Computed values

When the band of the rock of NH2 bonded to Hf (mixed with the Hf-N stretch of NH2 bonded to Hf; 2 modes per cell) at the reacting site after the step O-HfBr3* + NH3 → O-HfBr2(NH2)* + HBr (earlier: HfBr4 binds at O-H and loses Br as HBr) on α-cristobalite SiO2(101) with 4.9 single silanols per nm² (1.6 nm² cell) is calculated with HSE06-D3(BJ) (remark: such values missed their lab check in r2SCAN+rVV10; the product may have lower forms; less sure, as it couples to atoms that were held), the harmonic wavenumber (intensity-weighted mean) is 603 cm-1.

We ran r2SCAN+rVV10 on the band of the bend of OH bonded to two Hf (one mode per cell) at the reacting site after the step O-MoF5* + H2O → O-MoF4(OH)* + HF (earlier: MoF6 binds at O-H and loses F as HF) on hydroxylated monoclinic HfO2(-111), with 2.3 terminal OH and 2.3 bridging OH per nm² (1.3 nm² cell) (remark: such values missed their lab check in r2SCAN+rVV10; other bonds also changed, which the equation doesn't show; the product may have lower forms) and found that its harmonic wavenumber is 748 cm-1.

When the band of the Si-N stretch of NH2 bonded to Si (2 modes per cell) at the reacting site after the step N-H* + HfCl4 → N-HfCl3* + HCl on NH2/H-terminated Si(100)-(2×1) (one of each per dimer, all NH2 on the same side of the dimer row) (supercell cross-section 1.2 nm²) is calculated with r2SCAN+rVV10 (remark: the product may have lower forms), the harmonic wavenumber (intensity-weighted mean) is 805 cm-1 and the harmonic wavenumber with D in place of H is 763 cm-1.

When the band of the symmetric Ti-N stretch of N bonded to two C and Ti (one mode per cell) at the reacting site after the step Ti(NMe2)4 → Ti(NMe2)3* + NMe2* on Ru(0001), with a quarter layer of O in hcp hollows (2×2) (supercell cross-section 1.0 nm²) is calculated with r2SCAN+rVV10 (remark: such values missed their lab check in r2SCAN+rVV10; the product may have lower forms), the harmonic wavenumber is 552 cm-1 and the harmonic wavenumber with D in place of H is 503 cm-1.

When B on C's site next to Mg on C's site in C (Fd-3m) (charge +1, C3v symmetry, local vibrational mode: the only one, 2-fold degenerate) is calculated with PBEsol at r2SCAN's lattice, the harmonic wavenumber is 1359 cm-1.